DFT results

r²SCAN+rVV10 predicts that a surface O atom (bonded to H and 2 Hf, and to Hf of the adsorbate; 0.3 Å above the adsorbate-free surface's top heavy atom) beside reacted Hf(NMe2)4 (turned into C8H25HfN4 (with H from the slab, on Hf and O)) on hydroxylated monoclinic HfO2(001), with 7.6 bridging OH per nm² (coverage 0.95 per nm²) (remark: other products may be lower) has a bond length O-H of 0.97 Å, a shortest bond length O-Hf of 2.23 Å, a longest bond length O-Hf of 2.41 Å and a bond length O-Hf (to the adsorbate) of 2.32 Å.

PBEsol (partly with r²SCAN force constants) + T-matrix and Boltzmann transport predicts that interstitial F in bixbyite In2O3 (Ia-3) (charge -1, no free-carrier scattering, 1e20 defects/cm³) (remark: the same calculation in r2SCAN missed its lab check on dopants that give free carriers; the defect's scattering is probably a little low) has a lattice thermal conductivity at 300 K (free paths limited by boundaries to 20 nm) of 3.46 W/(m K), a lattice thermal conductivity at 300 K (free paths limited by boundaries to 100 nm) of 5.76 W/(m K) and a lattice thermal conductivity at 300 K (free paths limited by boundaries to 1000 nm) of 9.62 W/(m K).

transition-state theory on r²SCAN+rVV10 gives the reaction H2 → H* + H* on amorphous-like RuO2 layer on Ru(0001) with 3.8 surface OH per nm² (modelling Ru's native oxide) (in-plane cell area 1.57 nm², pressure of the gas 10 Pa) (remark: this method missed its lab check on barriers; one patch of a glass that a learned potential made; with estimated vibrations) a log10 of the prefactor of the reaction from the adsorbed state in s⁻¹ (250 °C) of 12.2 and a log10 of the rate constant of the reaction from the adsorbed state in s⁻¹ (250 °C) of 12.7.

r2SCAN predicts that cleavage on the (-111) plane of Ga2O3 (C2/m) (β-gallia-type structure, axes b < c < a, β = 104°, cut between atomic planes 0.30 Å apart, with O outermost on both sides) (remark: on a k-mesh that may miss the band edges) has a theoretical band gap (at a rigid opening of 0.15 Å) of 2.77 eV, a theoretical band gap (at a rigid opening of 0.3 Å) of 2.54 eV, a theoretical band gap (at a rigid opening of 0.45 Å) of 2.31 eV, a theoretical band gap (at a rigid opening of 0.6 Å) of 2.11 eV, a theoretical band gap (at a rigid opening of 0.8 Å) of 1.86 eV and a theoretical band gap (at a rigid opening of 1.05 Å) of 1.60 eV.